(010) CuAlSTe surface [No. 9], 15.9-Å-thick slab / HSE06 / surface energy 0.39 J/m2
Cs$_2$Ba$_3$Cu$_2$Sb$_2$S$_{10}$ [No. 2], sulfur-site bromine (site 1 of 5), site fraction 1/20 / r2SCAN+D3(BJ) (remark: doubtful: it includes the strain energy of another functional's geometry) / substitution energy 0.19 eV
Zr$_4$AlN$_3$ [No. 194], nitrogen-site oxygen (site 1 of 2), site fraction 1/18 / r2SCAN / density of states within about 0.4 eV of the Fermi level 0.291 states/eV per atom
Fe$_2$Co$_3$Ni$_3$ [No. 2] / HISS / density of states within about 0.4 eV of the Fermi level 0.238 states/eV per atom / spin polarisation near the Fermi level -16.29 % / largest spin moment on one atom 3.180 μB